1. Ti_Si substitution in amorphous HfO2 and amorphous SiO2 stacked between TiN(001) electrodes with 1.7 more O atoms per nm², 2.8 Å from the electrode's outer plane at interface 2 (with the amorphous SiO2), at a site bonded to 4 O, 8.6×10¹³ per cm²: LAK (remark: one site in one model) defect-induced gain in Bader electrons of the electrode 0.03, Q_Bader(Ti) 2.30 e
2. Y_Hf in an amorphous-HfO2 stack with TiN(001) electrodes on both sides, distance to the outermost electrode plane 2.4 Å, interface 1, neighbours: 1 N, 5 O, sheet density 8.6×10¹³ cm⁻²: r2SCAN (remark: one site in one model) defect-induced gain in Bader electrons of the electrode -0.33, distance from the Y atom to its nearest bonded neighbour, O 2.140 Å, Q_Bader(Y) 2.19 e